DFT results

Formula & Space group & Case & Method & Remark & Result \\
\hline
I & P2/c & $\mathrm{V_{I}}^{0}$ center (site 1 of 2), 32-atom cell & rVV10 & - & average outward displacement of the defect's nearest neighbors -0.090 Å; largest displacement magnitude among host-lattice atoms 0.280 Å \\
Al$_3$Sc$_5$N$_8$ & P2/m & $\mathrm{Al_{Sc}}^{0}$ center (site 3 of 4), 32-atom cell & HISS & - & calculated widest DOS gap near the Fermi level E$_F$ 2.277 eV; calculated HOMO-LUMO energy gap ΔE$_{HL}$ 2.277 eV \\
Ni$_4$WMoSi$_6$ & Pm & - & DFT-HSE06 & doubtful: it includes the strain energy of another functional's geometry & energy relative to the composition-weighted average of MoNi$_2$Si$_3$ and WNi$_2$Si$_3$ in their Pmc21 forms -0.075 meV/atom \\
MnAu2Zn & Fm-3m & (110) surface, 8.9 Å film & WC & - & electronic density of states near the Fermi level (within about 0.2 eV) 0.481 states/eV per atom; largest on-site spin moment 4.117 μB \\